Computed values

PbHgO2 (R-3m) by r2SCAN => net magnetization 0.0 μB per atom
SnAs2Te3I2 (R-3m) by HSE06 => calculated minimum direct band gap 0.90 eV
Ra3BaPt2 (R3m) by r2SCAN => D_calc 6.88 g/cm^3, energy above the lowest-energy combination of other phases 1 meV atom⁻¹, cohesive energy of the solid 3.63 eV per atom, density of states at the Fermi energy 0.43 per eV per atom
strontium gallate (P6322) by a calculation of effective masses (r2SCAN on HSE06's structure, without spin-orbit coupling) => minimum eigenvalue of the hole effective-mass tensor 1.79 m_0, maximum eigenvalue of the hole effective-mass tensor 13.87 m_0, splitting between the top two valence bands at the VBM 0.21 eV, smallest r²SCAN direct gap between the first and second conduction bands near the band edge 1.77 eV, minimum splitting between the top two valence bands near the VBM 0.00 eV